## clean RuAl(110) slab, surface Al atom (bonded to 6 Ru and 3 Al, and to O of the adsorbate; level with the adsorbate-free surface's top heavy atom; one of 2 alike) beside reacted SiMe3(OMe) (split into C3H9OSi (on Al and Ru) and CH3 (on Al and Ru)), coverage 1.00 per nm²
PBEsol ΔSCF on r2SCAN+rVV10 geometries results
remark: its lab check passed, but had no case like this; other products may be lower
core-level Al 2p3/2 binding-energy shift (relative to the substrate's own line): 0.61 eV

## hydroxylated monoclinic HfO2(-111) surface (2.3 terminal OH/nm², 2.3 bridging OH/nm²), Al atom (bonded to 2 C and Cl, and to O of the surface) of intact adsorbed AlMe2Cl, coverage 0.76 per nm²
r2SCAN ΔSCF on r2SCAN+rVV10 geometries results
remark: not checked against measurements
core-level Al 2p3/2 binding-energy shift (relative to Al bonded to 2 C and Cl in gaseous AlMe2Cl): -2.31 eV
initial-state part of the Al 2p3/2 shift (relative to Al bonded to 2 C and Cl in gaseous AlMe2Cl): -1.06 eV
final-state (screening) part of the Al 2p3/2 shift (relative to Al bonded to 2 C and Cl in gaseous AlMe2Cl): -1.25 eV

## clean α-Al2O3(0001) surface, surface Al atom (bonded to 3 O, and to N of the adsorbate; 0.3 Å above the adsorbate-free surface's top heavy atom) beside intact adsorbed NH3, coverage 0.73 per nm²
PBEsol ΔSCF on r2SCAN+rVV10 geometries results
core-level Al 2p3/2 binding-energy shift (relative to the substrate's own line): -0.14 eV

## α-cristobalite SiO2(101) with 4.9 single silanols per nm², Al atom (in C9H23Al2O2; bonded to 2 O and C, and to O of the surface) of the adsorbed product of the step O-SiMe3* + [AlMe2(OiPr)]2 → O-Al2Me3(OiPr)2* + SiMe4 (earlier: SiMe3(NMe2) binds at O-H and loses NMe2 as HNMe2), coverage 0.61 per nm²
PBEsol ΔSCF on r2SCAN+rVV10 geometries results
remark: not checked against measurements; the product may have lower forms
core-level Al 2p3/2 binding-energy shift (relative to Al bonded to 2 O and 2 C in gaseous [AlMe2(OiPr)]2): 0.61 eV